DFT results

With r2SCAN meta-GGA, we obtain for β-Ge3N4 in P63/m a hole Fröhlich mass of 4.6 m_e and a Fröhlich effective mass for electrons of 0.26 m_e. With r2SCAN meta-GGA, we obtain for Ba3Ge2B6O16 in P-1 a hole Fröhlich mass of 5.9 m_e and a Fröhlich effective mass for electrons of 0.66 m_e. With r2SCAN meta-GGA, we obtain for AuCsSe3 in C2/c a hole Fröhlich mass of 0.66 m_e and a Fröhlich effective mass for electrons of 0.37 m_e. With r2SCAN meta-GGA, we obtain for B-type Y2O3 a hole Fröhlich mass of 2.8 m_e and a Fröhlich effective mass for electrons of 1.2 m_e. Calculations on Cd2SiAs4 in Pnma with r2SCAN meta-GGA yield a hole Fröhlich mass of 0.44 m_e and a Fröhlich effective mass for electrons of 0.33 m_e. With r2SCAN meta-GGA, we obtain for GeTe2O6 in P2_1/c a hole Fröhlich mass of 2.9 m_e and a Fröhlich effective mass for electrons of 2.0 m_e. With r2SCAN meta-GGA, we obtain for hexagonal ZnSe a hole Fröhlich mass of 0.72 m_e and a Fröhlich effective mass for electrons of 0.13 m_e. With r2SCAN meta-GGA, we obtain for CdCu2GeTeS3 in Cm a hole Fröhlich mass of 0.71 m_e and a Fröhlich effective mass for electrons of 0.11 m_e. With r2SCAN meta-GGA, we obtain for wurtzite MgTe in P6_3mc a hole Fröhlich mass of 1.1 m_e and a Fröhlich effective mass for electrons of 0.19 m_e. Calculations on V2Mg3O8 in Cmce with r2SCAN meta-GGA yield a hole Fröhlich mass of 4.0 m_e and a Fröhlich effective mass for electrons of 7.3 m_e. Calculations on NbLi7O6 in R3 with r2SCAN meta-GGA yield a hole Fröhlich mass of 2.4 m_e and a Fröhlich effective mass for electrons of 4.4 m_e. Calculations on AgGaO2 in Pna21 with r2SCAN meta-GGA (remark: By 300 K the gap moves by over half of itself, which is too much for a theory of second order) yield a hole Fröhlich mass of 7.6 m_e and a Fröhlich effective mass for electrons of 0.24 m_e. Calculations on ZrSe3 in P2_1/m with r2SCAN meta-GGA yield a hole Fröhlich mass of 0.82 m_e and a Fröhlich effective mass for electrons of 0.75 m_e. With r2SCAN meta-GGA, we obtain for ScY3O6 in R-3 a hole Fröhlich mass of 3.9 m_e and a Fröhlich effective mass for electrons of 0.62 m_e. Calculations on chalcopyrite-type ZnSiP2 with r2SCAN meta-GGA yield a hole Fröhlich mass of 0.41 m_e and a Fröhlich effective mass for electrons of 0.39 m_e.